According to r²SCAN, Nb$_{2}$TiSb [#40] has an elastic tensor component C$_{44}$ of 73.2 GPa, an elastic tensor component C$_{55}$ of 30.8 GPa and an elastic tensor component C$_{66}$ of 39.4 GPa. According to r²SCAN, K2GeSi3O9 [P63/m] has an in-plane (ab) electron effective mass of 0.50 m0 and an electron mass parallel to the c-axis of 0.43 m0. According to r²SCAN, La2NiPd3Ga4 [P-4m2] has a mean La Bader volume of 21.9 Å^3, a mean Ni Bader volume of 16.5 Å^3, a mean Pd Bader volume of 21.9 Å^3 and a mean Ga Bader volume of 16.3 Å^3. According to r²SCAN, ZnFeMnN [#160] has an EFG V$_{zz}$ (Zn) of -5.49 ×10²¹ V/m², a η$_{Q}$(Zn) of 0.09, a magnitude of the Zn quadrupole coupling constant of 16.2 MHz, a highest pure quadrupole resonance frequency of zinc of 4.85 MHz, an EFG V$_{zz}$ (N) of 0.71 ×10²¹ V/m² and a η$_{Q}$(N) of 0.10.